First-principles data

## YNiSb (F-43m), type: ZrBeSi
derived from the RPA on a second structure type (on r²SCAN's orbitals) results
absolute RPA energy difference from the ZrBeSi-type form: 95 meV per atom